Simulation summary

transition-state theory on CCSD(T)//PBE0-D3(BJ) run on gas-phase reaction MoF5 + NH3 → MoF4(NH2) + HF (remark: not checked against measurements; the reactants first form a complex; the barrier from the reactants' complex may be much higher) finished: log10 of the pseudo-first-order rate constant in s⁻¹ at 100 Pa of co-reactant and 200 °C = 2.7, log10 of the pseudo-first-order rate constant in s⁻¹ at 100 Pa of co-reactant and 300 °C = 2.6, log10 of the pseudo-first-order rate constant in s⁻¹ at 100 Pa of co-reactant and 400 °C = 2.5
transition-state theory on PBE0-D3(BJ) run on the gas-phase reaction ZrH4 + NH3 → ZrH3(NH2) + H2 (remark: not checked against measurements; the reactants first form a complex; the barrier from the reactants' complex may be much higher) finished: log10 of the pseudo-first-order rate constant in s⁻¹ at 100 Pa of co-reactant and 400 °C = 6.9
transition-state theory on ωB97M(2)//ωB97M-V run on the gas-phase reaction Ga(acac) + H2O → Ga(OH) + Hacac, acac: acetylacetonato (remark: not checked against measurements; the saddle lies below the separated products; the barrier from the reactants' complex may be much higher) finished: log10 of the pseudo-first-order rate constant in s⁻¹ at 100 Pa of co-reactant and 200 °C = 0.5, log10 of the pseudo-first-order rate constant in s⁻¹ at 100 Pa of co-reactant and 300 °C = 0.8, log10 of the pseudo-first-order rate constant in s⁻¹ at 100 Pa of co-reactant and 400 °C = 1.1
transition-state theory on ωB97M(2)//PBE0-D3(BJ) run on the gas-phase reaction BCl3 + H2S → BCl2(SH) + HCl (remark: not checked against measurements; the barrier from the reactants' complex may be much higher) finished: log10 of the pseudo-first-order rate constant in s⁻¹ at 100 Pa of co-reactant and 200 °C = -7.7, log10 of the pseudo-first-order rate constant in s⁻¹ at 100 Pa of co-reactant and 300 °C = -5.8, log10 of the pseudo-first-order rate constant in s⁻¹ at 100 Pa of co-reactant and 400 °C = -4.4
transition-state theory on CCSD(T)//PBE0-D3(BJ) run on gas-phase reaction OsCp2 + HF → OsCpF + CpH (remark: not checked against measurements; the saddle lies below the separated products; the barrier from the reactants' complex may be much higher) finished: log10 of the pseudo-first-order rate constant in s⁻¹ at 100 Pa of co-reactant and 200 °C = -19.0, log10 of the pseudo-first-order rate constant in s⁻¹ at 100 Pa of co-reactant and 300 °C = -15.0, log10 of the pseudo-first-order rate constant in s⁻¹ at 100 Pa of co-reactant and 400 °C = -12.1
transition-state theory on PBE0-D3(BJ) run on gas-phase reaction Ir(iPr-amd)(cod) + NH3 → Ir(NH2)(cod) + HiPr-amd, cod: 1,5-cyclooctadiene, iPr-amd: N,N'-diisopropylacetamidinato (remark: not checked against measurements; the saddle lies below the separated products; a species has a lower, rearranged form; the barrier from the reactants' complex may be much higher) finished: log10 of the pseudo-first-order rate constant in s⁻¹ at 100 Pa of co-reactant and 200 °C = -6.5, log10 of the pseudo-first-order rate constant in s⁻¹ at 100 Pa of co-reactant and 300 °C = -3.5, log10 of the pseudo-first-order rate constant in s⁻¹ at 100 Pa of co-reactant and 400 °C = -1.5
transition-state theory on r2SCAN-D4//PBE0-D3(BJ) run on gas-phase reaction Si(nPr)Cl3 + H2O → SiCl3(OH) + C3H8 (remark: not checked against measurements; the barrier from the reactants' complex may be much higher) finished: log10 of the pseudo-first-order rate constant in s⁻¹ at 100 Pa of co-reactant and 200 °C = -17.3, log10 of the pseudo-first-order rate constant in s⁻¹ at 100 Pa of co-reactant and 300 °C = -13.9, log10 of the pseudo-first-order rate constant in s⁻¹ at 100 Pa of co-reactant and 400 °C = -11.5
transition-state theory on ωB97M(2)//PBE0-D3(BJ) run on gas-phase reaction PMe3 + NH3 → PMe2(NH2) + CH4 (remark: not checked against measurements; the barrier from the reactants' complex may be much higher) finished: log10 of the pseudo-first-order rate constant in s⁻¹ at 100 Pa of co-reactant and 200 °C = -29.0, log10 of the pseudo-first-order rate constant in s⁻¹ at 100 Pa of co-reactant and 300 °C = -23.4, log10 of the pseudo-first-order rate constant in s⁻¹ at 100 Pa of co-reactant and 400 °C = -19.3
transition-state theory on r2SCAN-D4//ωB97M-V run on gas-phase reaction NbH5 + NH3 → NbH4(NH2) + H2 (remark: not checked against measurements; the reactants first form a complex; the barrier from the reactants' complex may be much higher; at the collision or kT/h limit) finished: log10 of the pseudo-first-order rate constant in s⁻¹ at 100 Pa of co-reactant and 200 °C = 7.0, log10 of the pseudo-first-order rate constant in s⁻¹ at 100 Pa of co-reactant and 300 °C = 7.0, log10 of the pseudo-first-order rate constant in s⁻¹ at 100 Pa of co-reactant and 400 °C = 6.9
transition-state theory on ωB97M(2)//PBE0-D3(BJ) run on gas-phase reaction MoO2Cl2 + SiH4 → MoO2HCl + SiH3Cl (remark: not checked against measurements) finished: log10 of the pseudo-first-order rate constant in s⁻¹ at 100 Pa of co-reactant and 200 °C = -9.2, log10 of the pseudo-first-order rate constant in s⁻¹ at 100 Pa of co-reactant and 300 °C = -7.1, log10 of the pseudo-first-order rate constant in s⁻¹ at 100 Pa of co-reactant and 400 °C = -5.6
transition-state theory on ωB97M(2)//PBE0-D3(BJ) run on gas-phase reaction SiMe2Cl2 + NH3 → SiMe2Cl(NH2) + HCl (remark: not checked against measurements; the barrier from the reactants' complex may be much higher) finished: log10 of the pseudo-first-order rate constant in s⁻¹ at 100 Pa of co-reactant and 200 °C = -2.8, log10 of the pseudo-first-order rate constant in s⁻¹ at 100 Pa of co-reactant and 300 °C = -2.0, log10 of the pseudo-first-order rate constant in s⁻¹ at 100 Pa of co-reactant and 400 °C = -1.4
transition-state theory on r2SCAN-D4//PBE0-D3(BJ) run on gas-phase reaction CrO2Cl2 + HF → CrO2FCl + HCl (remark: not checked against measurements; the barrier from the reactants' complex may be much higher) finished: log10 of the pseudo-first-order rate constant in s⁻¹ at 100 Pa of co-reactant and 200 °C = -3.5, log10 of the pseudo-first-order rate constant in s⁻¹ at 100 Pa of co-reactant and 300 °C = -2.4, log10 of the pseudo-first-order rate constant in s⁻¹ at 100 Pa of co-reactant and 400 °C = -1.6